{"compound": "Hf2ZrRu", "space_group": "P4/mmm, tetragonal", "method": "DFT-r2SCAN", "mean Bader charge on hafnium atoms [e]": 0.79, "mean Bader charge on zirconium atoms [e]": 0.28, "mean Bader charge on ruthenium atoms [e]": -1.79}